Simulation summary

amorphous Ga-Zn oxide (Ga:Zn = 5:1), O atom (bonded to 2 Ga; to 2 Ga and 1 Zn without the defect; 1.68 Å from the defect) at interstitial H (charge -1; as a hydroxyl; nearest metals Zn at 2.2 Å, Ga at 2.6 Å, Ga at 2.7 Å, Ga at 2.8 Å and Ga at 2.9 Å) / r2SCAN (remark: not checked against measurements; a learned potential made the glass; metals trap two of the electrons; includes a lasting rearrangement of the glass; without the cell's charged background, about 0.2 eV higher per unit of positive charge; with the core hole its sign may differ) / O 1s binding energy shift without final-state effects, relative to the O average in the defect-free film -0.44 eV / O 1s binding energy shift in the initial-state approximation, relative to the same atom without the defect -0.70 eV